Calculated properties

Within DFT (r2SCAN), Mn4AlC2As [P-6m2] (spins ferromagnetic) is found to have a lattice constant a of 2.962 Å, a c-axis length of 11.97 Å, a ρ of 6.308 g/cm³ and a mean nearest-neighbour distance of 2.146 Å.
Sn5S7 [P-3m1] (biaxially strained by -1.6% in the (0001) plane) was studied in r2SCAN+rVV10, where its lattice constant a equals 3.809 Å, its c-axis length equals 21.84 Å, its ρ equals 4.950 g/cm³, its mean nearest-neighbour distance equals 2.652 Å, its shortest bond length from Sn to its first coordination sphere equals 2.595 Å and its d_max from Sn to its first coordination shell equals 2.914 Å.